## Cr$_8$GaGe$_3$C$_4$ (P-6m2)
r2SCAN results
shear modulus of elasticity: 84 GPa
Young's modulus: 213 GPa

## FeSi$_3$P$_5$ (P1)
r2SCAN+rVV10 results
density ρ: 3.47 g/cc
E$_{hull}$ (compound itself excluded from the hull): 41 meV per atom
E$_{coh}$: 4.37 eV/atom

## Ca3Fe2B4C4As2 (C2), double counting: fixed, bands: pbesol, kelvin: 600
PBEsol+DMFT at 600 K with a fixed double counting results
magnetic-ion PDOS normalized to the total DOS at the poorer DMFT gap edge (0 when the gap is absent or determined by a wide band): 0.00 %

## NbMn2AlC2 (P63/mmc), (10-10) surface
PBEsol results
E$_{vac}$ − E$_F$: 4.24 eV

## Mn$_2$GaN (P6$_3$/mmc)
r2SCAN results
bulk modulus B$_0$: 81 GPa

## chromium monotelluride (P4$_2$/mmc)
r2SCAN results
max. atomic moment: 3.73 μB
spontaneous magnetization: 0.77 T
energy gain of the FM state over the most stable alternative spin configuration: 46 meV per magnetic atom
measured: CrTe (NiAs type, P63/mmc): ordered moment = 2.45 μB (for Cr), saturation magnetisation = 0.31 T (293 K)

## Cu$_2$SiO$_5$ (P-1)
r2SCAN results
E$_{form}$: -1.48 eV/atom

## Hg$_5$GaP$_2$O (P-1)
r2SCAN+rVV10 results
magnetization M: 0.00 Bohr magnetons per atom